r²SCAN predicts that NbZrTi2N4 [Pmm2] (on the lattice of HfZrTi2N4) has a mean density of states in a window of roughly ±0.2 eV centred on EF of 0.442 states/eV per atom.